Computed values

With r2SCAN with HSE06 band edges, we obtain for ScGa on ZnTe(001) (remark: this method failed its lab check) an Ec − EF at the interface of 1.04 eV and an EF − Ev at the interface of 0.92 eV.
With r2SCAN+rVV10 with HSE06 band edges, we obtain for In(101) on CaWO4(001) (scheelite structure) an Ec − EF at the interface of 1.02 eV.
Calculations on a Gd contact on 3C-SiC(110) with r2SCAN with HSE06 band edges (remark: this method failed its lab check; 4f levels left out) yield an Ec − EF at the interface of 0.60 eV and an EF − Ev at the interface of 1.62 eV.
With r2SCAN+rVV10 with HSE06 band edges, we obtain for monolayer phosphorene supported on Ta(100) (remark: the sheet didn't stay whole; this method failed a lab check: a barrier's change between two contacts, against spectra) an Ec − EF at the interface of 0.786 eV and an EF − Ev at the interface of 0.731 eV.
With r2SCAN+rVV10 with HSE06 band edges, we obtain for TiAl(110) deposited on ZnIn₂Se₄(100) (remark: this method failed a lab check: a barrier's change between two metals on one substrate) an Ec − EF at the interface of 0.29 eV and an EF − Ev at the interface of 1.53 eV.
Calculations on a TaV₂ contact on CdTe(001) with r2SCAN with HSE06 band edges (remark: this method failed its lab check) yield an Ec − EF at the interface of 0.49 eV and an EF − Ev at the interface of 0.75 eV.
Calculations on an YCu₅ contact on diamond(001) with r2SCAN with HSE06 band edges (remark: this method failed its lab check) yield an Ec − EF at the interface of 4.34 eV and an EF − Ev at the interface of 0.96 eV.
With r2SCAN with HSE06 band edges, we obtain for a CaPb₃ contact on AlN(10-10) (remark: this method failed its lab check) an Ec − EF at the interface of 2.92 eV and an EF − Ev at the interface of 2.69 eV.